A random solid solution of GeSn (Sn content 50%) [Fd-3m] was studied in HSE06, where its calculated energy gap including spin-orbit interaction equals 0.00 eV and its calculated band gap bowing parameter equals 1.69 eV.
A random solid solution of MgTeSe (Se content 50%) [P63mc] was studied in HSE06, where its calculated energy gap including spin-orbit interaction equals 2.91 eV, its calculated band gap bowing parameter equals 1.80 eV and its bowing parameter with spin-orbit coupling equals 1.74 eV.
A random alloy of Cu2ZnSiSe0.417S3.583 [Pmn21] was studied in HSE06, where its calculated energy gap including spin-orbit interaction equals 2.55 eV and its calculated band gap bowing parameter equals 0.10 eV.
BiSnSr [Cmcm] was studied in r2SCAN+rVV10, where its calculated energy gap including spin-orbit interaction equals 0.00 eV.
Within HSE06, a random solid solution of CdSeS (S content 62.9%) [F-43m] is found to have a calculated energy gap including spin-orbit interaction of 1.81 eV and a calculated band gap bowing parameter of 0.19 eV.
A random alloy of Ca0.108Sr0.892O [Fm-3m] was studied in HSE06, where its calculated energy gap including spin-orbit interaction equals 4.81 eV, its calculated smallest direct band-gap energy Eg,dir equals 4.95 eV and its calculated band gap bowing parameter equals 0.21 eV.
A random solid solution of AgIn0.25Ga0.75Te2 [I-42d] was studied in HSE06, where its calculated energy gap including spin-orbit interaction equals 0.98 eV and its calculated band gap bowing parameter equals 0.13 eV.
A random solid solution of Y0.238La0.762OF [P4/nmm] was studied in HSE06, where its calculated energy gap including spin-orbit interaction equals 6.30 eV, its calculated smallest direct band-gap energy Eg,dir equals 6.52 eV and its calculated band gap bowing parameter equals 1.01 eV.
SmTe3 [Cmcm] was studied in r2SCAN+rVV10 (remark: 4f levels left out), where its calculated energy gap including spin-orbit interaction equals 0.00 eV.
Within HSE06, a random solid solution of Y1.5In4.5WO12 [R-3] is found to have a calculated energy gap including spin-orbit interaction of 3.99 eV.
A random alloy of Hf0.25Zr0.75SiO4 [I41/amd] was studied in HSE06, where its calculated energy gap including spin-orbit interaction equals 6.56 eV, its calculated smallest direct band-gap energy Eg,dir equals 6.84 eV and its calculated band gap bowing parameter equals 0.81 eV.
Within HSE06, a random alloy of Cd0.733Sr0.267CN2 [R-3m] is found to have a calculated energy gap including spin-orbit interaction of 3.79 eV.